- Ca₃GaAs₃ (Pnma, No. 62), carbon replacing arsenic (C_{As}): r2SCAN+rVV10, against HSE06's band edges energy depth of the deepest C-related level 0.14 eV, C acceptor level above the valence band maximum 0.14 eV
- Ca₃BiAs (Pmmn, No. 59), carbon replacing arsenic (C_{As}): r2SCAN+rVV10, against HSE06's band edges energy depth of the deepest C-related level 0.32 eV, C acceptor level above the valence band maximum 0.32 eV